First-principles data

Formula, Space group, System, Functional, Result, experiment
CSi₂ThTi₂, Pmma, -, r2SCAN meta-GGA, theoretical bandgap energy 0.00 eV, -
BiFe₂PbRbS₆, C2/m, -, "r2SCAN linear response, mean field", Néel temperature in the mean-field approximation (linear response) 1250 K, -
Cs₂LiMnO₄, Cmc2₁, -, r2SCAN+U, theoretical lowest direct bandgap 2.34 eV, -
Ba₂GaScTe₅, Cmc2₁, -, r2SCAN+rVV10, average volume per atom 34.2 Å³/atom, -
Cs₂Te, Pnma, nonmagnetic calculation, r2SCAN meta-GGA, formation energy per atom -1.24 eV atom⁻¹, "Cs2Te (Pnma): formation enthalpy -361.42 kJ/mol, or -1.2486 eV/atom (solution calorimetry)"
CrF₆KPd, F4̄3m, -, HSE06 hybrid DFT, formation energy per atom -2.49 eV atom⁻¹, -
NaLiPb2F6, R3, -, r2SCAN+rVV10, formation energy per atom -2.76 eV atom⁻¹, -
Ti3Te2S2Cl4, P2/m, -, HSEsol, magnetization M 0.00 μ_B/atom, -
Fe₂O₉RhSr₃, P4/mmm, -, r2SCAN meta-GGA, maximum magnetic moment on an individual atom 3.25 Bohr magnetons; μ0M 0.64 T; absolute spin polarisation at the Fermi level 23 %; energy of the lowest non-ferromagnetic order relative to the ferromagnetic state 29 meV per magnetic atom, -
Cs3V4F12, R3m, -, r2SCAN+U, formation energy per atom -3.05 eV atom⁻¹, -
AuI₄Li, Pc, -, optB86b-vdW, formation energy per atom -0.41 eV atom⁻¹, -
TiOI, Pmmn, -, r2SCAN meta-GGA, theoretical bandgap energy 0.00 eV, -
SrYb4O5, R-3m, -, HSE06 hybrid DFT, theoretical bandgap energy 0.51 eV, -
Be₂Cl₆LiRb, C2/c, -, GGA-PBE, ρ 1.92 g/cm3; ΔE vs. competing phases 20 meV atom⁻¹; cohesive energy of the solid 3.51 eV atom⁻¹, -
MgZrF6, Fm-3m, -, r2SCAN+rVV10, ρ 3.02 g/cm3; ΔE vs. competing phases 26 meV atom⁻¹; cohesive energy of the solid 5.62 eV atom⁻¹, -
BaCu2Pd4O8, Cmmm, -, r2SCAN meta-GGA, maximum magnetic moment on an individual atom 0.47 Bohr magnetons; μ0M 0.00 T; absolute spin polarisation at the Fermi level 0.0 %; energy of the lowest non-ferromagnetic order relative to the ferromagnetic state -19 meV per magnetic atom, -
KORb, R3̄m, -, vdW-DF3-opt2, average volume per atom 23.4 Å³/atom, -
LiO₄Rb₂Ta, I4̄, -, "r2SCAN+rVV10, under hydrostatic pressure", bulk modulus from hydrostatic compression 42 GPa, -
SrBiO2I, I4mm, -, r2SCAN+rVV10, formation energy per atom -2.01 eV atom⁻¹, -
BeCN₂, Cm, -, r2SCAN+rVV10, magnetization M 0.00 μ_B/atom, -
HfN₂Nd, Fd3̄m, -, GGA-PBE, average volume per atom 14.1 Å³/atom, -
Li2Mn3O7, C2/m, transition: Néel, r2SCAN+U fit to orders, Weiss temperature θ from a fit to spin-configuration energies 26 K; spin-wave bandwidth from exchange constants fitted to magnetic orderings 49 meV; spin-wave velocity (total-energy mapping) 4.3 km s⁻¹, -
Ta5In3, P4/mmm, -, GGA-PBE, magnetization M 0.00 μ_B/atom, -
AgAlC₆Cs₂, Pmm2, -, "a learned potential, harmonic, on a structure that the potential relaxed and DFT didn't", "wavenumber of the lowest-lying q = 0 optical phonon computed with an ML potential (negative for an unstable mode) 30 cm^-1; maximum phonon frequency at Γ from a machine-learned interatomic potential (no NAC) 2029 cm^-1; lowest phonon frequency at cell-doubling wavevectors from a machine-learning potential (negative if imaginary) 18 cm^-1; imaginary soft-mode frequency from an ML potential (most negative value, 0 if none) 0 cm^-1; MLIP maximum phonon frequency 2031 cm^-1; MLIP-predicted mean phonon wavenumber 430 cm^-1", -
Ag3BiS3, P-1, -, r2SCAN+rVV10, formation energy per atom -0.23 eV atom⁻¹, -
MnV2Cl6, Pnn2, -, r2SCAN+U+rVV10, formation energy per atom -1.58 eV atom⁻¹, -
B₂Co₃Mg, P6₂22, nonmagnetic calculation, r2SCAN meta-GGA, formation energy per atom -0.16 eV atom⁻¹, -
HO₆V₃, Cm, -, HSE06 hybrid DFT, formation energy per atom -2.37 eV atom⁻¹, -
Be3B2N4, P63/mmc, -, r2SCAN meta-GGA, magnetization M 0.00 μ_B/atom, -
NiTeSe, P-3m1, -, r2SCAN meta-GGA, magnetization M 0.00 μ_B/atom, -
La2AgRuO6, P21/c, -, r2SCAN meta-GGA, maximum magnetic moment on an individual atom 1.54 Bohr magnetons; μ0M 0.00 T; energy of the lowest non-ferromagnetic order relative to the ferromagnetic state -7 meV per magnetic atom, -
beta-FeNaO₂, -, transition: Néel, "r2SCAN linear response, Monte Carlo", T_N (linear response) 921 K, "Néel temperature 723 K (β, orthorhombic)"